Calculated properties

- wurtzite GaN, (0001) film at +2% biaxial strain, lowest unconstrained path found for polarization reversal in 48 formula units: r2SCAN+rVV10 (remark: not checked against measurements) ΔEsw (switching barrier) 114.9 meV per formula unit
- α-alumina (space group R3̄c, #167), Re_Al center: r2SCAN with HSE06 band edges (remark: spin-orbit coupling matters here, and is left out; less sure for a partly filled d or f shell; an unsure finite-size correction; the host's gap may be too narrow) ε(+3/+2) − Ev 1.29 eV, Ec − ε(+3/+2) 6.82 eV
- the aqueous equilibrium [Ru(NH2OH)(H2O)5]²⁺ ⇌ [Ru(NH2OH)(OH)(H2O)4]⁺ + H⁺, ligand, in any protonation state: hydroxylamine: DLPNO-CCSD(T)/CBS//B3LYP-D4 plus ωB97M-V/SMD solvation with no outer waters and a literature proton hydration energy (remark: the same calculation in ωB97M-V/SMD missed its lab check; the method's mean absolute error on like measurements is 4.4 log units) acidity constant pK_a at 25 °C 8.1
- zinc-blende boron phosphide, Y_B center: DFT (r2SCAN) unpaired electron count at charge +2 0.0, unpaired electron count at charge +1 1, unpaired electron count at charge 0 0.0, Y local moment for q = +1 (PAW sphere) 0.05 Bohr magnetons
- amorphous InGaZnO4 of low density (5.24 g/cm³), O atom (bonded to 1 In, 1 Ga and 1 Zn; 3.32 Å from the defect) at an O vacancy (charge +2; the missing O was bonded to 1 In, 1 Ga and 1 Zn; nearest metals In at 2.2 Å, Zn at 2.7 Å, Ga at 2.8 Å, Zn at 3.0 Å and Zn at 3.2 Å): LAK on r2SCAN geometries (remark: such values missed their lab check; a learned potential made the glass) ¹⁷O quadrupolar coupling constant C_Q 4.28 MHz
- α-cristobalite SiO₂(101) (initially 4.9 F/nm²) after 2.5 (O → 2 F) exchanges per nm², 1.63 nm² surface cell: HSE06//r2SCAN+rVV10 highest occupied state of the slab's upper half relative to the vacuum level -10.60 eV, E_CBM − E_vac for the slab's top half -2.12 eV
- HCHO/Si(100)-(2×1)-Cl (one Cl bonded to each dimer atom), molecular adsorption, coverage 0.85 nm⁻²: rev-vdW-DF2//r2SCAN+rVV10 (remark: not checked against measurements; at best metastable, as a reacted form is lower in r2SCAN+rVV10) adsorption energy, negative when adsorption is favourable -0.14 eV
- the gas-phase dissociative electron attachment e⁻ + Si(NSi2H6) → Si + NSi2H6⁻: ωB97M-V//ωB97X-D3(BJ) (remark: not checked against measurements) thermochemical reaction threshold ΔE(0 K) 1.56 eV
- clean Ru(0001) surface, reaction Ru(tmm)(CO)3 → Ru(tmm)(CO)2* + CO* (Ru(tmm)(CO)3 = tricarbonyl(trimethylenemethane)ruthenium) at a full inhibitor layer of 1,2,4-triazole (bound by triazole → C2H3N3*; 3.8 per nm²), 1.57 nm² supercell: optB88-vdW//r2SCAN+rVV10 (remark: not checked against measurements; an unconfirmed saddle; the inhibitors move aside, over an unknown barrier) apparent activation energy relative to the separated reactants 0.24 eV, ΔE‡ (from the adsorbed state) 1.02 eV, ΔE‡ shift of the TS level by the inhibitor (inhibited − uninhibited, best site on each) 3.39 eV
- half-monolayer (2×1) phase of O in triply coordinated sites on Mo(110), C atom (bonded to 3 H and N; one of 2 alike) of intact adsorbed HNMe2, at a coverage of 0.89/nm²: r2SCAN ΔSCF on r2SCAN+rVV10 geometries (remark: its lab check passed, but had no case like this) carbon 1s electron binding energy below the Fermi level after calibration against a single experimental peak 285.74 eV
- amorphous HfO2 with 6.7 OH per nm², reaction [C4H9S]* + Hf(MeCp)2Me2 → Me* + [C4H9S]Hf(MeCp)2Me (Hf(MeCp)2Me2 = dimethylbis(methylcyclopentadienyl)hafnium) at a full inhibitor layer of butanethiol (bound by BuSH + OH* → C4H9S* + H2O; 3.3 per nm²), 1.19 nm² cell, gas at 10 Pa: transition-state theory on HSE06-D3(BJ)//r2SCAN+rVV10 (remark: not checked against measurements; an unconfirmed saddle; in the adsorbed product the ligand only bridges to the surface; one patch of a glass that a learned potential made; with estimated vibrations) log10 of the rate constant of the reverse reaction in s⁻¹ at 250 °C 11.8
- zinc-blende gallium arsenide, Ge_As center, -1 charge state, 1 × 10²⁰ defects per cm³, excluding phonon scattering by free carriers: PBEsol (partly with r2SCAN force constants) + T-matrix and Boltzmann transport (remark: the same calculation in r2SCAN missed its lab check on dopants that give free carriers; the defect's scattering is probably a little low; the change in the bonds probably reaches beyond the atoms calculated) thermal conductivity (lattice part, 200 K) 52.7 W/mK, thermal conductivity (lattice part, 400 K) 24.1 W/mK, thermal conductivity (lattice part, 600 K) 15.1 W/mK
- chlorine interstitial defect in amorphous In-Ga-Zn oxide of metal composition In:Ga:Zn = 5:1:3, electron chemical potential at the CBM, ½Cl₂ as the reservoir: DD-PBE0 (remark: a learned potential made the glass; not checked against measurements) std. dev. of formation energy over sites, q = -1 0.41 eV
- CCHCHCCCHO* → CCHCHCCCO* + H* on Rh(211): harmonic transition-state theory on r2SCAN+rVV10//rev-vdW-DF2 (remark: the same calculation in rev-vdW-DF2 missed its lab check on barriers; the slab's lower magnetic state isn't used) decadic logarithm of the forward rate coefficient in s⁻¹ at 200 °C 8.2, decadic logarithm of the forward rate coefficient in s⁻¹ at 300 °C 9.0, decadic logarithm of the forward rate coefficient in s⁻¹ at 400 °C 9.6, log10(k_rev/s⁻¹) at 300 °C, per site at unit coverages 7.1
- LiAl₃ (space group Pm3̄m, #221), Al_Li center: RPBE + dilute-defect thermodynamics (remark: not checked against measurements) E_f^eff (300 °C, stoichiometric) 0.25 eV, E_f^eff (300 °C, 0.2 at.% excess Al) 0.19 eV, E_f^eff (300 °C, 0.2 at.% excess Li) 0.30 eV
- the gas-phase dissociative electron attachment e⁻ + HfCl(OMe) → HfCl + OCH3⁻: PBE0-D3(BJ)//ωB97X-D3(BJ) (remark: not checked against measurements; the spin-orbit correction may lower a closed shell slightly too much) thermochemical reaction threshold ΔE(0 K) 3.78 eV